Calculated properties

Crystal  Method  Minimum adatom–Al distance at the TS of the lowest-barrier hop [angstrom]  Elevation above the unadsorbed surface's outermost atom at the activated state of the easiest hop [angstrom]  Magnitude of the adatom's Hirshfeld spin moment at the transition state of the lowest-barrier hop [μ_B]
a single P adatom on Al(110)  r2SCAN+rVV10  2.25  1.26  0.00